{"formula": "Ta4Cr2C3", "sg": "P3m1", "case": "neutral Cr vacancy (site 1 of 2), 36-atom cell", "xc": "HSE06 hybrid DFT", "density of states within about 0.4 eV of the Fermi level [states/eV per atom]": 0.314}